Simulation summary

| crystal | functional | remark | result |
|---|---|---|---|
| single Mo adatom at a step running parallel to the close-packed rows of Mo(110) | transition-state theory on PBEsol with r2SCAN+rVV10's prefactor | the same calculation in r2SCAN+rVV10 missed its lab check on barriers; the prefactor is assumed, and may be tenfold off | Γ_ex per path for step descent at 25 °C 20 s⁻¹; Γ_ex per path for step descent at 100 °C 3200 s⁻¹; Γ_ex per path for step descent at 250 °C 1.1e+06 s⁻¹; Γ_ex per path for step descent at 400 °C 2.7e+07 s⁻¹ |
| a single Rh adatom at a close-packed step of Cu(100) | transition-state theory on r2SCAN+rVV10 | this method missed its lab check on barriers; the adatom is metastable, as it's lower once it enters or rearranges the surface; the prefactor is assumed, and may be tenfold off | Γ_ex per path for step descent at 25 °C 8900 s⁻¹; Γ_ex per path for step descent at 100 °C 490000 s⁻¹; Γ_ex per path for step descent at 250 °C 4.7e+07 s⁻¹; Γ_ex per path for step descent at 400 °C 5.8e+08 s⁻¹ |
| a single Ru adatom at an A step (with a square microfacet), with Mg in every third site of its edge, of Ru(0001) | transition-state theory on r2SCAN+rVV10 with PBEsol's prefactor | this method missed its lab check on barriers; the adatom is metastable, as it's lower once it enters or rearranges the surface; the slab's magnetism may be an artefact; the added element's arrangement is assumed; the prefactor is assumed, and may be tenfold off | Γ_ex per path for step descent at 25 °C 220000 s⁻¹; Γ_ex per path for step descent at 100 °C 6.1e+06 s⁻¹; Γ_ex per path for step descent at 250 °C 2.7e+08 s⁻¹; Γ_ex per path for step descent at 400 °C 2.2e+09 s⁻¹ |
| single Mo adatom at a type-A step edge (square microfacet) of Co(0001) | transition-state theory on r2SCAN+rVV10 with RPBE's prefactor | this method missed its lab check on barriers; functionals disagree on its spin; the prefactor is assumed, and may be tenfold off | Γ_ex per path for step descent at 25 °C 2e+10 s⁻¹; Γ_ex per path for step descent at 100 °C 5.5e+10 s⁻¹ |
| isolated Mo adatom at a close-packed step edge of Ir(100) | transition-state theory on r2SCAN+rVV10 | this method missed its lab check on barriers; the prefactor is assumed, and may be tenfold off | Γ_ex per path for step descent at 25 °C 6.9e-07 s⁻¹; Γ_ex per path for step descent at 100 °C 0.0040 s⁻¹; Γ_ex per path for step descent at 250 °C 79 s⁻¹; Γ_ex per path for step descent at 400 °C 19000 s⁻¹ |
| isolated W adatom at a close-packed step edge of Ag(100) | transition-state theory on r2SCAN+rVV10 | this method missed its lab check on barriers; the adatom is metastable, as it's lower once it enters or rearranges the surface; the prefactor is assumed, and may be tenfold off | Γ_ex per path for step descent at 25 °C 4.1e+06 s⁻¹; Γ_ex per path for step descent at 100 °C 5.8e+07 s⁻¹; Γ_ex per path for step descent at 250 °C 1.2e+09 s⁻¹; Γ_ex per path for step descent at 400 °C 6.3e+09 s⁻¹ |
| single Ir adatom at a type-A step edge (square microfacet) of Rh(111) | transition-state theory on r2SCAN+rVV10 with PBEsol's prefactor | this method missed its lab check on barriers; the adatom is metastable, as it's lower once it enters or rearranges the surface; the slab's magnetism may be an artefact; the prefactor is assumed, and may be tenfold off; only a scale, as the barrier is under 3 kT | Γ_ex per path for step descent at 400 °C 1.4e+11 s⁻¹ |
| a single Cu adatom at an A step (with a square microfacet) of Ni(111) | transition-state theory on r2SCAN+rVV10 with RPBE's prefactor | this method missed its lab check on barriers; the prefactor is assumed, and may be tenfold off | Γ_ex per path for step descent at 25 °C 59 s⁻¹; Γ_ex per path for step descent at 100 °C 7400 s⁻¹; Γ_ex per path for step descent at 250 °C 1.9e+06 s⁻¹; Γ_ex per path for step descent at 400 °C 3.9e+07 s⁻¹ |
| a single Mo adatom at a close-packed step of Ta(110) | transition-state theory on r2SCAN+rVV10 with PBEsol's prefactor | this method missed its lab check on barriers; the program warned about an electronic state; the slab's magnetism may be an artefact; the prefactor is assumed, and may be tenfold off | Γ_ex per path for step descent at 25 °C 3.6e+06 s⁻¹; Γ_ex per path for step descent at 100 °C 5.3e+07 s⁻¹; Γ_ex per path for step descent at 250 °C 1.1e+09 s⁻¹; Γ_ex per path for step descent at 400 °C 6.1e+09 s⁻¹ |
| single Al adatom at a type-A step edge (square microfacet) of Pt(111) | transition-state theory on RPBE with PBEsol's prefactor | the same calculation in r2SCAN+rVV10 missed its lab check on barriers; the prefactor is assumed, and may be tenfold off | Γ_ex per path for step descent at 25 °C 7.2e+09 s⁻¹; Γ_ex per path for step descent at 100 °C 2.6e+10 s⁻¹; Γ_ex per path for step descent at 250 °C 1.1e+11 s⁻¹ |
| single Os adatom at an A-type step on Os(0001) | transition-state theory on r2SCAN+rVV10 | this method missed its lab check on barriers; the prefactor is assumed, and may be tenfold off | Γ_ex per path for step descent at 25 °C 0.0011 s⁻¹; Γ_ex per path for step descent at 100 °C 1.5 s⁻¹; Γ_ex per path for step descent at 250 °C 5400 s⁻¹; Γ_ex per path for step descent at 400 °C 510000 s⁻¹ |